Calculated properties

* triclinic Ta₆GeBi (P1̄, No. 2): r²SCAN ρ_calc 14.53 g/cm³, energy above the convex hull of competing phases 44 meV/atom, atomisation energy per atom 6.86 eV per atom, density of states at the Fermi energy 0.67 per eV per atom
* Hf2Te5 (P21/m): r2SCAN+rVV10 ρ_calc 7.44 g/cm³, energy above the convex hull of competing phases 58 meV/atom, atomisation energy per atom 4.49 eV per atom, density of states at the Fermi energy 0.03 per eV per atom
* orthorhombic MoZn₅ (Cmmm, No. 65): r²SCAN ρ_calc 8.33 g/cm³, energy above the convex hull of competing phases 54 meV/atom, atomisation energy per atom 2.16 eV per atom, density of states at the Fermi energy 0.36 per eV per atom
* orthorhombic BaNb₂Co₂As₄ (Imma, No. 74): r²SCAN ρ_calc 6.11 g/cm³, energy above the convex hull of competing phases 73 meV/atom, atomisation energy per atom 4.61 eV per atom, density of states at the Fermi energy 0.43 per eV per atom